Simulation summary

When HfGe3O8 (space group C2/m) is calculated with PET-OMat-S (machine-learned potential), the volume is 10.5 Å3/atom. We ran DFT (LDA) on half-Heusler HfPtGe (+3.6% strain applied along the [001] axis) and found that its volume is 18.7 Å3/atom.